First-principles data

r²SCAN predicts that the neutral point defect V<sub>Sr</sub> in cubic Sr<sub>2</sub>TiOsO<sub>6</sub> [Fm-3m] (40-atom cell) has a DOS within ~0.4 eV of E<sub>F</sub> of 0.484 states/eV per atom.

GGA-PBEsol gives Co substituting for Ir (site 1 of 2) in Hf2MnFeIr2Al2 [P-4m2] (1 in 8) a DOS within ~0.4 eV of E<sub>F</sub> of 0.690 states/eV per atom, a DOS spin polarization near E<sub>F</sub> of -49.17 %, a net spin magnetic moment per cell of 3.754 μB and a maximum local spin moment of 0.976 μB.

HSE12 predicts that the neutral point defect H<sub>i</sub> in cubic MnPd<sub>7</sub> [Fm-3m] (32-atom cell) (remark: not the ground state) has a DOS within ~0.4 eV of E<sub>F</sub> of 0.386 states/eV per atom, a DOS spin polarization near E<sub>F</sub> of -62.83 %, a net spin magnetic moment per cell of 27.37 μB and a maximum local spin moment of 4.510 μB.

HSE06 predicts that the neutral point defect V<sub>Ta</sub> (next to 12 Co and 4 Ta) in trigonal Ta<sub>3</sub>WCo<sub>8</sub> [P3m1] (36-atom cell) has a DOS within ~0.4 eV of E<sub>F</sub> of 0.489 states/eV per atom, a DOS spin polarization near E<sub>F</sub> of -0.09 %, a net spin magnetic moment per cell of 48.34 μB and a maximum local spin moment of 2.115 μB.

r²SCAN predicts that the point defect Ga<sub>Zn</sub> in cubic Mn<sub>3</sub>ZnC [Pm-3m] (1 in 7) has a DOS within ~0.4 eV of E<sub>F</sub> of 0.409 states/eV per atom, a DOS spin polarization near E<sub>F</sub> of -13.99 %, a net spin magnetic moment per cell of 69.24 μB and a maximum local spin moment of 3.216 μB.

r²SCAN predicts that the neutral point defect v<sub>Ge</sub> in tetragonal V<sub>2</sub>Ni<sub>9</sub>Ge [P4/mmm] (48-atom cell) has a DOS within ~0.4 eV of E<sub>F</sub> of 0.867 states/eV per atom, a DOS spin polarization near E<sub>F</sub> of 28.01 %, a net spin magnetic moment per cell of 3.242 μB and a maximum local spin moment of 0.461 μB.

GGA-PBEsol predicts that the point defect P<sub>S</sub> (3-fold site) in cubic Bi<sub>5</sub>S<sub>8</sub> [F-43m] (1 in 16) has a DOS within ~0.4 eV of E<sub>F</sub> of 0.373 states/eV per atom.

r2SCAN+SOC predicts that the point defect Re<sub>Al</sub> in 211 MAX phase Ta<sub>2</sub>AlC (1 in 8) has a DOS within ~0.4 eV of E<sub>F</sub> of 0.358 states/eV per atom.

rev-vdW-DF2 gives eta2-AlCu a DOS within ~0.4 eV of E<sub>F</sub> of 0.205 states/eV per atom.

HSE03 gives the point defect Hf<sub>Ti</sub> in orthorhombic Ti<sub>2</sub>Pt<sub>3</sub>Ni<sub>3</sub> [Pmmm] (1 in 8) a DOS within ~0.4 eV of E<sub>F</sub> of 0.334 states/eV per atom.

HSE06 predicts that the point defect Ag<sub>Cu</sub> in rhombohedral Ti<sub>2</sub>Ta<sub>2</sub>Ru<sub>3</sub>Cu [R3m] (1 in 4) has a DOS within ~0.4 eV of E<sub>F</sub> of 0.374 states/eV per atom.

r2SCAN+rVV10 gives LiMn3S4F2 [P-3m1] a DOS within ~0.4 eV of E<sub>F</sub> of 0.279 states/eV per atom, a DOS spin polarization near E<sub>F</sub> of 80.00 % and a maximum local spin moment of 4.166 μB.

r2SCAN+rVV10 predicts that the neutral point defect Se<sub>Mo</sub> (site 1 of 3) in trigonal Mo<sub>3</sub>SnS<sub>6</sub>Se<sub>2</sub> [P3m1] (36-atom cell) has a DOS within ~0.4 eV of E<sub>F</sub> of 0.112 states/eV per atom.

OFR2 predicts that the point defect Bi<sub>Sn</sub> in hexagonal BaAuSn [P6<sub>3</sub>/mmc] (1 in 8) has a DOS within ~0.4 eV of E<sub>F</sub> of 0.753 states/eV per atom.

r²SCAN gives the neutral point defect V<sub>Cu</sub> in tetragonal MnCu<sub>4</sub>ZnAl<sub>2</sub> [P4/mmm] (32-atom cell) a DOS within ~0.4 eV of E<sub>F</sub> of 0.326 states/eV per atom, a DOS spin polarization near E<sub>F</sub> of -18.45 %, a net spin magnetic moment per cell of 14.64 μB and a maximum local spin moment of 3.702 μB.

HSE06 gives a neutral Ru vacancy in V6RuPd [Pm-3] (32-atom cell) a DOS within ~0.4 eV of E<sub>F</sub> of 0.718 states/eV per atom.